DFT results

| formula | space group | method | energy relative to the P21 structure [meV/atom] |
|---|---|---|---|
| AsOF | No. 14 | vdW-DF3-opt2 | -10.72 |